{"compound": "thallium indium selenide", "space_group": "P63/mmc, no. 194", "method": "r²SCAN+rVV10", "density [g cm⁻³]": 7.44, "energy above the convex hull of competing phases [meV per atom]": 17, "cohesive energy Ec [eV atom⁻¹]": 3.25, "measured": "TlInSe2 (tetragonal, I4/mcm): density = 7.18 g/cm³ (single crystal, 293 K)"}
{"compound": "RbK7ZnSn", "space_group": "Pbcm", "method": "r²SCAN", "density [g cm⁻³]": 1.45, "cohesive energy Ec [eV atom⁻¹]": 1.22}
{"compound": "LiDyPb2", "space_group": "P4/mmm, no. 123", "method": "r²SCAN", "density [g cm⁻³]": 9.62, "energy above the convex hull of competing phases [meV per atom]": 90, "electronic DOS g(EF) [per eV per atom]": 0.55}
{"compound": "tetragonal barium dioxide", "method": "r²SCAN", "density [g cm⁻³]": 5.65, "cohesive energy Ec [eV atom⁻¹]": 4.66, "measured": "density = 5.43 g/cm³ (tetragonal)"}
{"compound": "Sr2TaSbO6", "space_group": "R-3, no. 148", "method": "r²SCAN", "density [g cm⁻³]": 6.64, "cohesive energy Ec [eV atom⁻¹]": 5.83}
{"compound": "Li2ZnMo2N4", "space_group": "P63mc, no. 186", "method": "r²SCAN", "density [g cm⁻³]": 6.54, "energy above the convex hull of competing phases [meV per atom]": 10, "cohesive energy Ec [eV atom⁻¹]": 4.51}
{"compound": "Rb2MnCl6", "space_group": "Fm-3m, no. 225", "method": "r²SCAN+U+rVV10", "density [g cm⁻³]": 3.13, "energy above the convex hull of competing phases [meV per atom]": -36}
{"compound": "ZrRuSb", "space_group": "F-43m, no. 216", "method": "r²SCAN+rVV10", "density [g cm⁻³]": 8.36, "energy above the convex hull of competing phases [meV per atom]": 80, "cohesive energy Ec [eV atom⁻¹]": 5.81, "electronic DOS g(EF) [per eV per atom]": 1.31}
{"compound": "BaHfCl6", "space_group": "R-3, no. 148", "method": "r²SCAN+rVV10", "density [g cm⁻³]": 3.74, "energy above the convex hull of competing phases [meV per atom]": 44, "cohesive energy Ec [eV atom⁻¹]": 4.57}
{"compound": "NaBa2O", "space_group": "I4/mcm, no. 140", "method": "r²SCAN+rVV10", "density [g cm⁻³]": 2.94, "energy above the convex hull of competing phases [meV per atom]": 18, "cohesive energy Ec [eV atom⁻¹]": 3.52, "electronic DOS g(EF) [per eV per atom]": 0.68}
{"compound": "lead(II) titanate", "space_group": "Amm2, no. 38", "method": "r²SCAN+rVV10", "density [g cm⁻³]": 8.12, "energy above the convex hull of competing phases [meV per atom]": -36, "cohesive energy Ec [eV atom⁻¹]": 5.91, "measured": "PbTiO3 (P4mm): density = 7.9 g/cm³ (single crystal)"}
{"compound": "SbBO4", "space_group": "I41/amd, no. 141", "method": "r²SCAN", "density [g cm⁻³]": 6.06, "energy above the convex hull of competing phases [meV per atom]": 91, "cohesive energy Ec [eV atom⁻¹]": 5.14}
{"compound": "NdTiNbO6", "space_group": "P21/c, no. 14", "method": "r²SCAN", "density [g cm⁻³]": 5.72, "energy above the convex hull of competing phases [meV per atom]": 1}
{"compound": "Ca3B2N4", "space_group": "R-3m, no. 166", "method": "r²SCAN", "density [g cm⁻³]": 2.52, "energy above the convex hull of competing phases [meV per atom]": 9, "cohesive energy Ec [eV atom⁻¹]": 5.55, "measured": "Ca3B2N4 (β, cubic, Im-3m): density = 2.511 g/cm³ (calculated from X-ray cell)"}
{"compound": "WO2Cl2", "space_group": "Fmm2", "method": "r²SCAN+D4", "density [g cm⁻³]": 4.55, "energy above the convex hull of competing phases [meV per atom]": -21, "measured": "WO2Cl2 (phase not stated): density = 4.67 g/cm³"}
{"compound": "orthorhombic perovskite calcium hafnium oxide", "method": "r²SCAN", "density [g cm⁻³]": 6.97, "energy above the convex hull of competing phases [meV per atom]": -38, "cohesive energy Ec [eV atom⁻¹]": 7.05}
{"compound": "magnesium indium telluride", "space_group": "I-4, no. 82", "method": "r²SCAN+rVV10", "density [g cm⁻³]": 5.15, "energy above the convex hull of competing phases [meV per atom]": -17, "cohesive energy Ec [eV atom⁻¹]": 3.05, "measured": "MgIn2Te4 (β-Cu2HgI4 type, I-42m): density = 5.39 g/cm³"}
{"compound": "rubidium metaborate", "space_group": "Fd-3m, no. 227", "method": "GGA-PBEsol", "density [g cm⁻³]": 5.03}
{"compound": "InZrCl4F", "space_group": "C2/m, no. 12", "method": "r²SCAN+rVV10", "density [g cm⁻³]": 3.47, "energy above the convex hull of competing phases [meV per atom]": 27, "cohesive energy Ec [eV atom⁻¹]": 4.29}
{"compound": "Pd3Cu2Ge4", "space_group": "P63/mmc, no. 194", "method": "r²SCAN", "density [g cm⁻³]": 8.61, "energy above the convex hull of competing phases [meV per atom]": 142, "cohesive energy Ec [eV atom⁻¹]": 4.09, "electronic DOS g(EF) [per eV per atom]": 0.40}
{"compound": "6H-plumbous iodide", "method": "r²SCAN+rVV10", "density [g cm⁻³]": 6.02, "energy above the convex hull of competing phases [meV per atom]": -732, "cohesive energy Ec [eV atom⁻¹]": 2.74, "measured": "PbI2 (P-3m1): density = 6.16 g/cm³ (specific gravity), cohesive energy = 2.02 eV per atom (heats of formation)"}
{"compound": "Ca2PdTiO6", "space_group": "P21/c, no. 14", "method": "r²SCAN", "density [g cm⁻³]": 4.87, "energy above the convex hull of competing phases [meV per atom]": 20, "cohesive energy Ec [eV atom⁻¹]": 5.55}
{"compound": "KLiO", "space_group": "P4/nmm", "method": "r²SCAN+U", "density [g cm⁻³]": 1.94, "energy above the convex hull of competing phases [meV per atom]": 148}
{"compound": "Tc2BH", "space_group": "R-3m, no. 166", "method": "r²SCAN", "density [g cm⁻³]": 9.43, "cohesive energy Ec [eV atom⁻¹]": 5.43, "electronic DOS g(EF) [per eV per atom]": 0.332}
{"compound": "RbB2F7", "space_group": "C2/c, no. 15", "method": "r²SCAN+rVV10", "density [g cm⁻³]": 2.64, "energy above the convex hull of competing phases [meV per atom]": 20, "cohesive energy Ec [eV atom⁻¹]": 5.12}
{"compound": "YCoBC", "space_group": "P4/nmm, no. 129", "method": "r²SCAN", "density [g cm⁻³]": 5.85, "cohesive energy Ec [eV atom⁻¹]": 6.10, "electronic DOS g(EF) [per eV per atom]": 0.52}
{"compound": "ordered MgAuIn0.5Ga0.5", "space_group": "P-4m2, no. 115", "method": "r²SCAN", "density [g cm⁻³]": 8.22, "energy above the convex hull of competing phases [meV per atom]": 17, "cohesive energy Ec [eV atom⁻¹]": 3.02, "electronic DOS g(EF) [per eV per atom]": 0.38}
{"compound": "MoP2Se2", "space_group": "P3m1, no. 156", "method": "r²SCAN+D4", "density [g cm⁻³]": 4.97, "energy above the convex hull of competing phases [meV per atom]": 35}
{"compound": "CsTaWO6", "space_group": "P41, no. 76", "method": "r²SCAN", "density [g cm⁻³]": 7.01, "energy above the convex hull of competing phases [meV per atom]": -40, "cohesive energy Ec [eV atom⁻¹]": 6.47}
{"compound": "NaSn2Sb2", "space_group": "R-3m, no. 166", "method": "r²SCAN+rVV10", "density [g cm⁻³]": 5.52, "energy above the convex hull of competing phases [meV per atom]": -6, "cohesive energy Ec [eV atom⁻¹]": 2.93, "electronic DOS g(EF) [per eV per atom]": 0.42}
{"compound": "GaAlO3", "space_group": "Pnma, no. 62", "method": "r²SCAN", "density [g cm⁻³]": 5.46, "cohesive energy Ec [eV atom⁻¹]": 5.58}
{"compound": "niobium monotelluride", "space_group": "Pmmn, no. 59", "method": "r²SCAN+rVV10", "density [g cm⁻³]": 7.91, "energy above the convex hull of competing phases [meV per atom]": 457, "cohesive energy Ec [eV atom⁻¹]": 4.69, "electronic DOS g(EF) [per eV per atom]": 0.06}